Co4NiAl5 (space group P4/m), under biaxial strain of -1.2% in the (001) plane; GGA-PBEsol; volume: 11.3 Å^3/atom